Calculated properties

orthorhombic lead titanium oxide (PbTi2O5) [Pmmn, no. 59], (010) facet, terminated by O over Ti, O and PbO / r2SCAN meta-GGA / calculated surface band gap: 2.74 eV
rhombohedral MgCN2 [R-3m, no. 166], (01-12) facet, terminated by N over MgC / r2SCAN meta-GGA / calculated surface band gap: 4.29 eV
monoclinic zinc molybdenum oxide (Zn3Mo2O9) [P21/m, no. 11], (001) facet, terminated by O over O and Mo / r2SCAN meta-GGA / calculated surface band gap: 3.26 eV
half-Heusler RhHfSb, (100) facet, terminated by a half layer of Rh over HfSb / r2SCAN meta-GGA / calculated surface band gap: 0.00 eV
triclinic SrCuO4 [P-1, no. 2], (011) facet, terminated by O over SrO / r2SCAN meta-GGA / calculated surface band gap: 0.90 eV
SrYBS4 [P21/m], (010) surface, ending in S over SrYBS2 / r2SCAN meta-GGA / calculated surface band gap: 2.10 eV
rhombohedral BaNb2O11P2 [R-3c, no. 167], (01-114) facet, terminated by O over a half layer of O and O / r2SCAN meta-GGA / calculated surface band gap: 1.23 eV
rhombohedral cesium gold fluoride (CsAuF6) [R-3, no. 148], (10-10) facet, terminated by F over a half layer of F and F / r2SCAN meta-GGA / calculated surface band gap: 2.94 eV
rhombohedral AgYTeS [R-3m, no. 166], (0001) facet, terminated by S over Y / r2SCAN+rVV10 / calculated surface band gap: 1.75 eV
β-TeO2 [Pbca], (001) surface, ending in Te over 2 O / r2SCAN+rVV10 / calculated surface band gap: 2.86 eV
ZnCN2 [I-42d], (100) surface, ending in Zn over CN2 / r2SCAN meta-GGA / calculated surface band gap: 3.31 eV
monoclinic Cs2RbCoC6N6 [P21/c, no. 14], (001) facet, terminated by a half layer of Cs2N2 over C / r2SCAN meta-GGA / calculated surface band gap: 4.68 eV